| Formula | System | Method | E_vac − E_F [eV] |
|---|---|---|---|
| ZrTe2 | two-dimensional crystal, uniaxial Δa/a_0 = +1%, with a the shortest lattice vector | GGA-PBEsol | 4.90 |
| MoReS4 | two-dimensional crystal | GGA-PBEsol | 4.42 |